DFT results

1. sinoite (Si2N2O), +3% biaxial strain in the (010) plane: PBE+D3(BJ) hole eff. mass (directional harmonic avg.) 2.116 mₑ, ΔE vs. the undeformed cell 20.87 meV per atom, mean in-plane stress σ∥ (positive = tensile) 9.319 GPa
2. NbVO2Se2 in Cmmm, #65: r2SCAN meta-GGA net spin moment 0.00 μ_B/atom
3. Zr2SrBaO6 in Amm2, #38: DFT (PBEsol) largest Sr–ligand distance in the first coordination shell 3.195 Å
4. GeC in P3m1, #156: DFT (PBEsol) θD from the mean sound velocity 729.3 K
5. TaMo2 in P-3m1: DFT (PBEsol) θD from the mean sound velocity 381.4 K
6. ordered Ga0.125Al0.875P in Pm, #6, +1% uniaxial strain along [010]: DFT-LDA calculated Eg 1.62 eV
7. Mo2WNb2 in R-3m, #166, -3% biaxial strain in the (0001) plane, other dimensions held: r2SCAN meta-GGA DOS within ~0.2 eV of EF 0.487 states/eV per atom, mean in-plane stress σ∥ (positive = tensile) -18.52 GPa
8. Mg2ZrGeO6 in R3: GW (G0W0@PBEsol) calculated smallest direct gap 5.786 eV
9. Al2Zr5C3 in R-3m, #166, -3% uniaxial strain along [11-20]: r2SCAN meta-GGA DOS within ~0.2 eV of EF 0.286 states/eV per atom, ΔE vs. the undeformed cell 13.83 meV per atom, uniaxial normal stress (compression negative) -8.945 GPa
10. CoWSi in Amm2, #38, -1.6% uniaxial strain along [010]: DFT (PBEsol) DOS within ~0.4 eV of EF 0.595 states/eV per atom
11. NiCoRuSi6 in Imm2, #44, at 8 GPa: DFT (PBEsol) cell parameter a 3.731 Å, lattice parameter b 5.499 Å, lattice parameter c 11.34 Å, density 5.530 g/cm3, average nearest-neighbor distance ⟨dNN⟩ 2.294 Å, d_min(Ni–first shell) 2.299 Å
12. NiCo2RuSi8 in P2/m, #10, +0.5% biaxial strain in the (001) plane: DFT (PBE) calculated Eg 0.00 eV
13. In2CdSe4 in P-42m, #111: DFT (PBEsol) calculated smallest direct gap 0.882 eV [observed: smallest direct gap = 1.72 eV (pseudocubic, 300 K, optical)]
14. ordered Zr0.5Ti0.5N in R-3m, #166: r2SCAN meta-GGA average volume per atom 10.8 Å3/atom
15. geikielite (MgTiO3) in R-3: DFT (PBEsol) (remark: doubtful: the k-points may have missed a band edge, or a crossing of bands) effective mass of electrons 3.62 mₑ
16. ordered TiGe0.5Si1.5 in C222, #21, +1.5% uniaxial strain along [001]: DFT (PBEsol) calculated Eg 0.00 eV